Computed values

zinc blende GaN with Zn on 8.33% of the cation sites and Ge on 8.33% of the cation sites, stress-free, one quasi-random Ga40Zn4Ge4N48 cell | PBEsol (remark: not checked against measurements) | a-axis lattice parameter 4.500 Å
Be-Hf co-doped h-BN-like GaN (16.7% Be, 16.7% Hf of cation sites), constrained to be planar, stress-free, Ga$_{32}$Be$_{8}$Hf$_{8}$N$_{48}$ SQS supercell, one configuration | PBEsol (remark: not checked against measurements) | a-axis lattice parameter 3.303 Å | c 4.726 Å
Zn-Ti co-doped h-BN-like Al$_{0.67}$Sc$_{0.33}$N (2.08% Zn, 2.08% Ti of cation sites), constrained to be planar, stress-free, Al$_{30}$Sc$_{16}$TiZnN$_{48}$ SQS supercell, one configuration | LDA (remark: not checked against measurements) | a-axis lattice parameter 3.412 Å | c 4.239 Å
Al$_{0.75}$Sc$_{0.25}$N in the sodium chloride structure with Be occupying 8.33% of the cation positions and O occupying 8.33% of the anion positions, stress-free, Al$_{32}$Sc$_{12}$Be$_{4}$N$_{44}$O$_{4}$ SQS supercell, one configuration | r2SCAN+rVV10 (remark: not checked against measurements) | a-axis lattice parameter 4.165 Å
layered hexagonal (held flat) Al0.75Sc0.25N with Si on 6.25% of the cation sites and compensating vacancies on 2.08% of the cation sites, clamped to the wurtzite phase's (0001) plane at +3% biaxial strain, one quasi-random Al32Sc12Si3N48 cell | PBEsol (remark: not checked against measurements) | a-axis lattice parameter 3.315 Å | c 4.332 Å
layered hexagonal (held flat) Al0.75Sc0.25N with Hf on 6.25% of the cation sites and compensating vacancies on 2.08% of the cation sites, clamped to the wurtzite phase's (0001) plane at -3% biaxial strain, one quasi-random Al32Sc12Hf3N48 cell | PBEsol (remark: not checked against measurements) | a-axis lattice parameter 3.184 Å | c 4.639 Å
zinc blende Zn0.67Mg0.33O with S on 4.17% of the anion sites, stress-free, one quasi-random Zn32Mg16O46S2 cell | LDA (remark: not checked against measurements) | a-axis lattice parameter 4.529 Å
Be+Hf co-substituted GaN in the zinc blende structure (cation site fractions: Be 8.33%, Hf 8.33%), stress-free, Ga$_{40}$Be$_{4}$Hf$_{4}$N$_{48}$ SQS supercell, one configuration | r2SCAN+rVV10 (remark: not checked against measurements) | a-axis lattice parameter 4.487 Å
Al$_{0.75}$Sc$_{0.25}$N in the NaCl (B1) structure containing 2.08% zinc and 2.08% hafnium on the metal sites, stress-free, Al$_{34}$Sc$_{12}$HfZnN$_{48}$ SQS supercell, one configuration | r2SCAN (remark: not checked against measurements) | a-axis lattice parameter 4.196 Å
Ca-Sn co-doped h-BN-like AlN (4.17% Ca, 4.17% Sn of cation sites), constrained to be planar, stress-free, Al$_{44}$Ca$_{2}$Sn$_{2}$N$_{48}$ SQS supercell, one configuration | PBEsol (remark: not checked against measurements) | a-axis lattice parameter 3.344 Å | c 4.218 Å
Zn+Mo co-substituted AlN in the zinc blende structure (cation site fractions: Zn 25%, Mo 8.33%), stress-free, Al$_{32}$Zn$_{12}$Mo$_{4}$N$_{48}$ SQS supercell, one configuration | PBEsol (remark: not checked against measurements) | a-axis lattice parameter 4.455 Å
rock salt ZnO with Sn on 4.17% of the cation sites and compensating vacancies on 4.17% of the cation sites, stress-free, one quasi-random Zn44Sn2O48 cell | PBEsol (remark: not checked against measurements) | a-axis lattice parameter 4.279 Å
AlN in the NaCl (B1) structure containing 4.17% beryllium and 4.17% titanium on the metal sites, stress-free, Al$_{44}$Be$_{2}$Ti$_{2}$N$_{48}$ SQS supercell, one configuration | LDA (remark: not checked against measurements) | a-axis lattice parameter 4.016 Å
Pca21 Al:ZrO$_{2}$ (6.25% Al on the cation sublattice, 1.56% compensating V_O on the O sublattice, dopants filling adjacent (001) cation planes in sequence), variable-cell relaxation to zero stress, Zr$_{30}$Al$_{2}$O$_{63}$ supercell | LDA (remark: not checked against measurements) | a-axis lattice parameter 5.196 Å | unit-cell dimension along the b axis 5.005 Å | c 5.021 Å
La- and P-codoped o-HfO$_{2}$ (Pca2₁), La at 3.12% and P at 3.12% of the cation sublattice, stress-free, Hf$_{30}$LaPO$_{64}$ SQS supercell, one configuration | LDA (remark: not checked against measurements) | a-axis lattice parameter 5.199 Å | unit-cell dimension along the b axis 4.991 Å | c 5.035 Å
AlN in the NaCl (B1) structure containing 8.33% calcium and 8.33% tin on the metal sites, stress-free, Al$_{40}$Ca$_{4}$Sn$_{4}$N$_{48}$ SQS supercell, one configuration | LDA (remark: not checked against measurements) | a-axis lattice parameter 4.142 Å
Ba- and Ta-codoped o-HfO$_{2}$ (Pca2₁), Ba at 3.12% and Ta at 6.25% of the cation sublattice, stress-free, Hf$_{29}$Ta$_{2}$BaO$_{64}$ SQS supercell, one configuration | PBEsol (remark: not checked against measurements) | a-axis lattice parameter 5.246 Å | unit-cell dimension along the b axis 5.037 Å | c 5.063 Å
neodymium-doped zinc blende GaN, 25 at.% on the cation sublattice, stress-free, Ga$_{36}$Nd$_{12}$N$_{48}$ SQS supercell, one configuration | PBEsol (remark: not checked against measurements) | a-axis lattice parameter 4.722 Å
zinc-blende phase of AlN in which magnesium substitution for 6.25% of the cations is compensated by vacancies on 2.08% of the nitrogen sublattice, stress-free, Al$_{45}$Mg$_{3}$N$_{47}$ SQS supercell, one configuration | r2SCAN (remark: not checked against measurements) | a-axis lattice parameter 4.398 Å
Mg- and W-codoped o-HfO$_{2}$ (Pca2₁), Mg at 6.25% and W at 6.25% of the cation sublattice, stress-free, Hf$_{28}$Mg$_{2}$W$_{2}$O$_{64}$ SQS supercell, one configuration | PBEsol (remark: not checked against measurements) | a-axis lattice parameter 5.221 Å | unit-cell dimension along the b axis 4.998 Å | c 5.032 Å
(In, F) co-substituted perovskite SrZrO$_{3}$ (1 In on Zr sites and 1 F on O sites per 8 formula units), minimum-energy configuration among those sampled, fully optimized, P1 symmetry, a ≤ b ≤ c in pseudocubic notation | r2SCAN+rVV10 (remark: not checked against measurements) | cell length a 4.102 Å | length of lattice vector b 4.102 Å | lattice constant c 4.113 Å | formula-unit volume 69.20 Å³ | ⟨B–X–B⟩ angle (B = octahedral cation, X = bridging anion) 154.9 degrees | greatest deviation of any interaxial angle from 90° 0.5 degrees
layered hexagonal (held flat) ZnS with Ca on 16.7% of the cation sites, stress-free, one quasi-random Zn40Ca8S48 cell | LDA (remark: not checked against measurements) | a-axis lattice parameter 4.032 Å | c 5.547 Å
planar-constrained hexagonal h-ZnO with 33.3% of the cations replaced by Mn, stress-free, Zn$_{32}$Mn$_{16}$O$_{48}$ SQS supercell, one configuration | r2SCAN (remark: not checked against measurements) | a-axis lattice parameter 3.484 Å | c 4.471 Å
zinc blende Zn$_{0.67}$Mg$_{0.33}$O doped with Ce on 4.17% of cation sites, charge-compensated by cation vacancies on 4.17% of cation sites, stress-free, Zn$_{28}$Mg$_{16}$Ce$_{2}$O$_{48}$ SQS supercell, one configuration | r2SCAN (remark: not checked against measurements) | a-axis lattice parameter 4.572 Å
rutile TiO$_{2}$ supercell (16 formula units) containing 1 interstitial H plus 1 Bi substituting for Ti, lowest-energy arrangement identified, zero stress, space group P1, ideal rutile cell setting with a ≤ b | PBEsol (remark: not checked against measurements; the rutile cell can't hold a distortion that may lower it) | cell length a 4.606 Å | length of lattice vector b 4.684 Å | lattice constant c 2.988 Å | formula-unit volume 32.23 Å³ | greatest deviation of any interaxial angle from 90° 1.0 degrees
Mg-Mo co-doped h-BN-like GaN (6.25% Mg, 2.08% Mo of cation sites), constrained to be planar, stress-free, Ga$_{44}$Mg$_{3}$MoN$_{48}$ SQS supercell, one configuration | LDA (remark: not checked against measurements) | a-axis lattice parameter 3.298 Å | c 4.638 Å
zinc blende Zn$_{0.67}$Mg$_{0.33}$O doped with Ge on 4.17% of cation sites, charge-compensated by cation vacancies on 4.17% of cation sites, stress-free, Zn$_{28}$Mg$_{16}$Ge$_{2}$O$_{48}$ SQS supercell, one configuration | r2SCAN (remark: not checked against measurements) | a-axis lattice parameter 4.564 Å
rock salt GaN with Zn on 12.5% of the cation sites and Ge on 12.5% of the cation sites, stress-free, one quasi-random Ga36Zn6Ge6N48 cell | r2SCAN+rVV10 (remark: not checked against measurements) | a-axis lattice parameter 4.218 Å